francium lead fluoride (Fr3Pb2F7) (I4/mmm) by r²SCAN -> 6s orbital population per Pb atom (occupied states) 1.9, barycentre of the filled part of the Pb 6s band referenced to the valence band edge Ev -5.59 eV, 6p orbital population per Pb atom (occupied states) 0.7, barycentre of the filled part of the Pb 6p band referenced to the valence band edge Ev -4.59 eV, 2p orbital population per F atom (occupied states) 5.7, barycentre of the filled part of the F 2p band referenced to the valence band edge Ev -3.52 eV
intermetallic SrMgRh (I4/mmm) by r²SCAN -> mean atoms-in-molecules (AIM) charge on Sr 1.21 e, mean atoms-in-molecules (AIM) charge on Mg 1.39 e, mean atoms-in-molecules (AIM) charge on Rh -2.61 e